Crystal	Space group	Case	Functional	Remark	Result
YTaSb	P4/nmm	-	HSE06 hybrid DFT	-	volume 23.0 Å³ per atom
PbFCl-type lanthanum fluoroselenide	P4/nmm	-	r2SCAN meta-GGA	-	elastic constant C13 69.03 GPa; elastic constant C33 119.1 GPa; elastic constant C44 44.97 GPa; Poisson's ratio (Hill average) 0.300; longitudinal speed of sound in a polycrystal 4.791 km/s; transverse speed of sound in a polycrystal 2.562 km/s
Ta3WAs4	C2	-	PET-OMAD-S (machine-learned potential)	-	formation energy -0.43 eV per atom
A15 V3Pt	-	+1.6% (001) biaxial strain	r2SCAN meta-GGA	without LO-TO splitting	highest zone-center phonon 269 cm⁻¹
LaPdSi	P-6m2	-	PET-MAD-S 1.6 (machine-learned potential)	-	formation energy -1.02 eV per atom
Al3InN2PAs	P1	-	HSE06 hybrid DFT	-	energy of mixing from In4N2PAs and Al4N2PAs in the I-4 structure -1.807 meV/atom
Ta4Au	I4/m	-	HSE06 hybrid DFT	-	volume 17.9 Å³ per atom
RbGeSbI6	P312	-	SevenNet-0 (machine-learned potential)	-	shear modulus (Hill average) 2.85 GPa; Young's modulus (Hill average) 7.52 GPa; elastic constant C11 13.28 GPa; elastic constant C12 5.35 GPa; elastic constant C13 5.70 GPa; elastic constant C33 6.68 GPa
MgHgZn3Te5	R3m	-	DFT (PBEsol)	-	electron effective mass 0.06 electron masses
ordered Ba2Si0.5Ge0.5O4	Pmn2_1	P = 8 GPa	PBE0-1/3	-	calculated smallest direct gap 8.255 eV
TiSiO4 (titanium orthosilicate)	F-43m	-	rigid-ion Morse (force field)	-	bulk modulus 109 GPa
BaBiAs	P2_1/m	with the lattice vectors of BaSbAs	HISS	-	calculated band gap 0.00 eV
Sr2BaIn	P4mm	-	DFT (PBEsol)	-	elastic constant C13 13.23 GPa; elastic constant C33 19.99 GPa; elastic constant C44 13.00 GPa; Poisson's ratio (Hill average) 0.252; longitudinal speed of sound in a polycrystal 2.716 km/s; transverse speed of sound in a polycrystal 1.565 km/s
Ti3InB	Pm-3m	-	HSE12	-	volume 15.8 Å³ per atom
ordered Mg0.125Zn0.875O	P3m1	-3% (0001) biaxial strain	r2SCAN meta-GGA	-	energy relative to the unstrained cell 15.19 meV/atom; mean in-plane stress, positive in tension -7.003 GPa
Mg2TiGa	P4/mmm	-	r2SCAN meta-GGA	-	formation energy -0.16 eV per atom